| compound | symmetry | system | functional | average nearest-neighbour interatomic distance [Å] | thickness d from the bottommost to the topmost atom [Å] | avg. interlayer spacing [Å] |
|---|---|---|---|---|---|---|
| HfTaSe4 | P2/m | 2D form, 2-layer stack | PBE+D3(BJ) | 2.616 | 9.391 | 6.101 |